Simulation summary

MACE-MPA-0 (machine-learned potential) predicts that the neutral Ru vacancy in YRuIrSi2 (I-4m2) (pure-element reservoirs, 25-atom supercell) has a ΔEf of 2.05 eV. MACE-MPA-0 (machine-learned potential) gives a neutral Ca vacancy (site 1 of 2) in Ca3AsP2 (P-62m) (36-atom cell, from the pure elements) a ΔEf of 3.23 eV. rev-vdW-DF2 gives the neutral Pb vacancy in Tl2PbHfSe4 (C2/c) (pure-element reservoirs, 32-atom supercell) (remark: doubtful: it includes the strain energy of another functional's geometry) a ΔEf of 2.42 eV. DFT-LDA gives the neutral Ag vacancy (site 1 of 2) in BaAg2GeSeTe3 (P1) (pure-element reservoirs, 32-atom supercell) (remark: doubtful: it includes the strain energy of another functional's geometry) a ΔEf of 0.53 eV. WC gives a neutral Mo vacancy in HfMoAs (P31m) (27-atom cell, from the pure elements) (remark: doubtful: it includes the strain energy of another functional's geometry) a ΔEf of 0.92 eV. GGA-PBEsol predicts that the neutral Co vacancy (next to 5 Co, 4 Mo and 3 W) in NbW2Mo3Co7 (R3m) (pure-element reservoirs, 52-atom supercell) has a ΔEf of 2.58 eV. HSE predicts that a neutral In vacancy (site 2 of 2) in In3Al2As5 (C2/m) (30-atom cell, from the pure elements) (remark: doubtful: it includes the strain energy of another functional's geometry) has a ΔEf of 1.58 eV. DFT-LDA predicts that the neutral N vacancy (next to 4 Ga) in Ga5AlN6 (C222) (pure-element reservoirs, 24-atom supercell) (remark: doubtful: it includes the strain energy of another functional's geometry) has a ΔEf of 4.16 eV. TM predicts that the neutral La vacancy in Mg5LaAg4 (P4/mmm) (pure-element reservoirs, 40-atom supercell) (remark: doubtful: it includes the strain energy of another functional's geometry) has a ΔEf of 1.43 eV. DFT-LDA predicts that neutral interstitial Se in MnZnSnSe4 (Imma) (pure-element reservoirs, 28-atom supercell) (remark: doubtful: it includes the strain energy of another functional's geometry) has a ΔEf of 1.21 eV. r²SCAN gives neutral interstitial O in BaNbAs (P4/nmm) (pure-element reservoirs, 24-atom supercell) a ΔEf of -4.08 eV. SCAN predicts that a neutral Mo interstitial in MoPO4 (Cmcm) (48-atom cell, from the pure elements) (remark: not the ground state; doubtful: it includes the strain energy of another functional's geometry) has a ΔEf of 5.28 eV. OFR2 predicts that neutral interstitial Ti in ZnTiNb2O8 (P2) (pure-element reservoirs, 24-atom supercell) (remark: doubtful: it includes the strain energy of another functional's geometry) has a ΔEf of -0.66 eV. r²SCAN gives a neutral C interstitial in RhZn15 (P312) (48-atom cell, Rh-rich) a ΔEf of 3.09 eV. r²SCAN+rVV10 gives a neutral N vacancy (site 4 of 7) in In2Ga2Al3N7 (R3m) (42-atom cell, from the pure elements) a ΔEf of 2.07 eV. GGA-PBEsol predicts that neutral interstitial Cs in CsKMg2Sb2 (P4mm) (pure-element reservoirs, 24-atom supercell) has a ΔEf of 1.99 eV.